Task: estimate the PBEsol (partly with r2SCAN force constants) + T-matrix and Boltzmann transport result for manganese on the zinc site in indium gallium zinc oxide in R3m, #160 (ordered cell, 1 × 10²⁰ defects per cm³, each with charge +3 and 2 unpaired electrons, no phonon scattering by free carriers) (remark: the same calculation in r2SCAN missed its lab check on dopants that give free carriers; the defect's scattering is probably a little low; leaves out scattering by the defect's spin or reorientation; the real, disordered material conducts heat much less well).
Answer: average defect scattering rate of 0.5 THz phonons from the force-constant difference alone 0.085 ns⁻¹, average defect scattering rate of 1 THz phonons from the force-constant difference alone 2.1 ns⁻¹, average defect scattering rate of 1.5 THz phonons from the force-constant difference alone 20 ns⁻¹, average defect scattering rate of 2 THz phonons from the force-constant difference alone 140 ns⁻¹, average defect scattering rate of 3 THz phonons from the force-constant difference alone 99 ns⁻¹ and average defect scattering rate of 4 THz phonons from the force-constant difference alone 110 ns⁻¹

Task: estimate the HSE06 (partly with r2SCAN force constants) + T-matrix and Boltzmann transport result for iron on the carbon site in 4H-silicon carbide in P6$_3$mc, #186 (4H polytype, quasi-cubic (k) C site, q = +1, 1 unpaired electron, Fe relaxed off-site into an interstitial-plus-vacancy-like configuration, no free-carrier scattering, 1×10²⁰ cm⁻³) (remark: the same calculation in r2SCAN missed its lab check on dopants that give free carriers; the defect's scattering is probably a little low; leaves out scattering by the defect's spin or reorientation; from a small supercell, whose images affect the defect strongly).
Answer: average defect scattering rate of 2 THz phonons from the force-constant difference alone 0.44 ns⁻¹, average defect scattering rate of 3 THz phonons from the force-constant difference alone 2.7 ns⁻¹, average defect scattering rate of 4 THz phonons from the force-constant difference alone 12 ns⁻¹, average defect scattering rate of 6 THz phonons from the force-constant difference alone 230 ns⁻¹, average defect scattering rate of 8 THz phonons from the force-constant difference alone 170 ns⁻¹ and average defect scattering rate of 12 THz phonons from the force-constant difference alone 150 ns⁻¹

Task: estimate the r2SCAN + T-matrix and Boltzmann transport result for interstitial zinc in α-gallium oxide in R$\bar{3}$c, #167 (charge state +2, free-carrier scattering neglected, defect concentration 1 × 10²⁰ cm⁻³) (remark: this method missed its lab check on dopants that give free carriers; the defect's scattering is probably a little low).
Answer: average defect scattering rate of 1.5 THz phonons from the force-constant difference alone 4.4 ns⁻¹, average defect scattering rate of 2 THz phonons from the force-constant difference alone 16 ns⁻¹, average defect scattering rate of 3 THz phonons from the force-constant difference alone 130 ns⁻¹, average defect scattering rate of 4 THz phonons from the force-constant difference alone 150 ns⁻¹, average defect scattering rate of 6 THz phonons from the force-constant difference alone 120 ns⁻¹ and average defect scattering rate of 8 THz phonons from the force-constant difference alone 210 ns⁻¹